First-principles data

[r2SCAN+rVV10] HfSeTe (P-3m1, no. 164), ultrathin sheet, 2 layers thick: electron affinity (EA) = 4.80 eV